amorphous HfO2 with 6.7 OH per 100 Å² of surface, reaction O-H* + Hf(MeCp)2Me2 → O-Hf(MeCp)Me2* + MeCpH (Hf(MeCp)2Me2 = dimethylbis(methylcyclopentadienyl)hafnium) at a full inhibitor layer of acetic acid (bound by AcOH + OH* → C2H3O2* + H2O; 6.7 per nm²), less one molecule per cell,, 1.19 nm² supercell; rev-vdW-DF2//r2SCAN+rVV10 (remark: not checked against measurements; a higher saddle may lie on the way; a surface atom is drawn up, over an unknown barrier; from a constrained structure, not a true saddle; one patch of a glass that a learned potential made; the true top may be higher); saddle-point energy relative to the isolated reactants: 1.73 eV; activation energy Ea referenced to the adsorbed state: 2.42 eV; change in transition-state energy on inhibition, inhibited minus uninhibited, most favourable site on each surface: 1.60 eV
Sc3MgRu2 (space group P4/mmm), r2SCAN structure; LAK + Boltzmann transport with a constant mean free path (remark: not checked against measurements); orbital MR (B ⊥ I, Bλ = 100 T nm, three-axis average): 1.3 %; orbital MR (B ⊥ I, Bλ = 1000 T nm, three-axis average): 28 %; orbital magnetoresistance with field parallel to current (average of three axes, B times mean free path = 100 T nm): 0.19 %; orbital magnetoresistance with field parallel to current (average of three axes, B times mean free path = 1000 T nm): 4.8 %
gas-phase reaction Hf(N(CH3)2)3Cp + cyclo[OSiH2OSiH2] → Hf(OSiH2OSiH2N(CH3)2)(N(CH3)2)2Cp, second reactant: a molecular model of a siloxane ring of two Si; surface modeled: silica; ωB97X-D3(BJ); product Hf-N distance for the bond that was broken: 4.58 Å; Hf-N Mayer BO (cleaved bond, product): 0.00; product Hf-O bond length (bond formed by the reaction): 1.99 Å; Mayer's bond order for the new hafnium-oxygen bond in the reaction product: 0.91; product Si-N bond length (bond formed by the reaction): 1.71 Å; Mayer's bond order for the new silicon-nitrogen bond in the reaction product: 1.18
F_Ir defect 4.4 Å below the Ir(111) surface; rev-vdW-DF2 (remark: this method missed its lab check on pure metals); E_sub (F from HF(g) − ½H2(g), Ir to Ir(s)): 4.56 eV
titanium substituting for hafnium near the interface of amorphous HfO2 on amorphous SiO2, distance to interface 2 = 0.4 Å, in a-HfO2, O coordination number 7; HSE06 (remark: one site in one model; not converged with the cell's size; this method missed its lab check; includes rebonding); vertical CTL (0 → -1) referenced to the VBM of a-HfO2: 4.81 eV; reorganization energy in the final charge state, q = 0 → -1: 1.61 eV; vertical CTL (-1 → 0) referenced to the VBM of a-HfO2: 1.59 eV; reorganization energy in the final charge state, q = -1 → 0: 1.61 eV; mass-weighted displacement ΔQ between charge states 0 and -1: 17.5 amu^½ Å
bare Mo(110), reaction MeSH → CH3S* + H* (by C-H scission; MeSH = methanethiol), 1.12 nm² cell; optB88-vdW//r2SCAN+rVV10 (remark: not checked against measurements); adsorbed-product state energy with respect to the isolated reactants (with annealing of the surface): -1.91 eV
4H-SiC(0001) passivated with one OH group per surface silicon, band of the umbrella of CH3 bonded to Si (3 modes per cell) at the reacting site after the step O-H* + SiMe3(NMe2) → O-SiMe3* + HNMe2, cell area 1.0 nm²; rev-vdW-DF2 (remark: an idealized termination; the product may have lower forms); intensity-weighted average harmonic wavenumber: 1238 cm^-1
hexagonal Co (space group P63/mmc), freestanding [0001]-oriented nanowire, 1.05 nm in diameter,, 33-atom repeat unit, axial transport at 300 K; r2SCAN on rescaled PBEsol geometries (remark: not checked against measurements; a lower magnetic state may have been missed; the k-mesh may miscount a channel); ballistic conductance at -0.2 eV relative to the Fermi level: 8.20 G₀; ballistic conductance at -0.1 eV relative to the Fermi level: 9.04 G₀; ballistic conductance at +0.1 eV relative to the Fermi level: 10.1 G₀; ballistic conductance at +0.2 eV relative to the Fermi level: 10.5 G₀
low quartz (SiO2), fluorine–arsenic defect pair (F(O)–As(Si)), charge +1, spin 1/2, about C1 symmetry, nucleus: O with 1 Si at 1.66 Å and 1 As at 1.72 Å, 1.72 Å from the atom with the most spin; HSE06 (remark: this charge is never the stable one); ¹⁷O isotropic hyperfine coupling constant: -21.4 MHz; ¹⁷O anisotropic HFCC A_aniso (A∥ = A_iso + 2A_aniso): -26.1 MHz; ¹⁷O quadrupolar coupling constant CQ: -7.70 MHz; asymmetry parameter of the electric-field-gradient (EFG) tensor: 0.50; site spin magnetisation (Voronoi-cell integration): 0.137 electrons; integrated s spin density inside the atomic PAW sphere: 0.004 electrons
reaction RhCp(CO)2* + O* → RhCp(CO)* + CO2* on Rh(111); optB88-vdW//rev-vdW-DF2 (remark: this method puts whole depositions too far uphill); energy change of the surface reaction, each species adsorbed on its own: 0.39 eV
CuCl2 (001), reaction Cu* + DME(g) → Cu(DME)* (DME = 1,2-dimethoxyethane) at a top Cu atom (originally bonded to 4 Cl), 1.67 nm² surface cell; r2SCAN+rVV10 (remark: not checked against measurements; a lower magnetic state may exist; a state may be metastable); energy of reaction for ligand uptake: 0.17 eV
gaseous IrH2F2⁻, anion of: difluorodihydridoiridium; ωB97M-V//ωB97X-D3(BJ); ground-state 2S + 1 value: 1
gaseous InMe2(dmae), name: (2-dimethylaminoethoxo)dimethylindium; ωB97X-D3(BJ); In–C distance (center to ligand): 2.148 Å; In–O separation: 2.060 Å; In–N separation: 2.352 Å; carbon–indium–carbon angle: 130 deg; C-In-N bond angle: 104 deg; smallest C–In–O bond angle: 111 deg
tetragonal NbAs (niobium arsenide) (space group I41md), freestanding 0.59 nm thick membrane with (001) surface orientation, made, asymmetric slab of 4 atomic layers, ordered H adlayer (8.3 atoms/nm²) on the Nb-terminated top surface; r2SCAN (remark: this method missed its lab check on elements' work functions; magnetic here, unlike the bulk, perhaps spuriously); work function Φ averaged over both faces: 5.22 eV
hexafluorobutadiene adsorbed on bare amorphous InGaZnO4, adsorbed without dissociation, 0.86/nm²; RPBE-D3//r2SCAN+rVV10 (remark: not checked against measurements; one small patch, and a learned potential made the glass; a bond of the surface opens); adsorption energy (negative if bound): -2.12 eV
bare Si(100), with buckled dimers (p(2×2)), band of the scissor of CH2 bonded to C and N (mixed with the antisymmetric deformation of CH3 bonded to C; antisymmetric deformation of CH3 bonded to N; 2 modes per cell) at the reacting site after the step Hf(NEtMe)4 → Hf(NEtMe)3* + NEtMe*, 1.2 nm² cell; r2SCAN+rVV10 (remark: the product may have lower forms); participation of the named motion in the band: 52 %